DFT results

wurtzite GaN (space group P63mc), Cd on Ga's site next to Zn on Ga's site, net spin 2 μB at charge 0 and 1 μB at charge -1 | HISS + one-dimensional multiphonon theory with HSE06 coupling (remark: from an extrapolated curve; near or past the s-wave limit, so it only shows fast capture; such values missed their lab check badly, and real capture can be far faster) | hole trapping cross-section at 300 K, direct multiphonon mechanism, trap charge -1 before capture 2.6e-13 cm²
strontium- and tin-codoped wurtzite AlN, with 25% and 25% of cation sites occupied, respectively, stress-free, one quasi-random Al24Sr12Sn12N48 cell, uniform polarization reversal through the layered hexagonal structure | HSE06 on r2SCAN+rVV10 geometries | calculated electronic band gap (at the transition state) 1.32 eV